First-principles data

We ran r²SCAN on a Zn atom (bonded to 4 O; 2.30 Å from the defect) at an O vacancy holding one H (charge -1; as H on metal; the missing O was bonded to 2 Ga and 1 Zn; nearest metals In at 2.0 Å, In at 2.1 Å, In at 2.4 Å, Ga at 2.8 Å and Ga at 3.5 Å) in am-InGaZnO$_4$ (remark: such values missed their lab check; a learned potential made the glass; it may ionize in a larger cell; metals trap two of the electrons, and in HSE06 such forms are almost never as stable as charge +1) and found that its quadrupole coupling C_Q of ⁶⁷Zn is 17.3 MHz and its field-gradient asymmetry η is 0.72.